amorphous Ga2O3, Ga atom (bonded to 4 O; 3.11 Å from the defect) at an O vacancy holding one H (charge -1; as H on metal; the missing O was bonded to 3 Ga; nearest metals Ga at 1.4 Å, Ga at 1.7 Å, Ga at 2.1 Å, Ga at 3.1 Å and Ga at 3.5 Å); r2SCAN (remark: not checked against measurements; a learned potential made the glass; metals trap two of the electrons; without the cell's charged background, about 0.2 eV higher per unit of positive charge; with the core hole its sign may differ); initial-state Ga 1s binding-energy shift (relative to its element's mean in the defect-free film) 0.14 eV; initial-state Ga 1s binding-energy shift (relative to the same atom without the defect) -0.10 eV
a-InGaO (In:Ga = 1:5), Ga atom (bonded to 4 O; 3.92 Å from the defect) at an O vacancy holding two H (charge +2; as one H on metal and a hydroxyl; the missing O was bonded to 1 In and 2 Ga; nearest metals Ga at 1.8 Å, Ga at 1.9 Å, In at 2.3 Å, Ga at 3.1 Å and Ga at 3.3 Å); r2SCAN (remark: not checked against measurements; a learned potential made the glass; without the cell's charged background, about 0.2 eV higher per unit of positive charge; with the core hole its sign may differ); initial-state Ga 1s binding-energy shift (relative to its element's mean in the defect-free film) 0.04 eV; initial-state Ga 1s binding-energy shift (relative to the same atom without the defect) 0.06 eV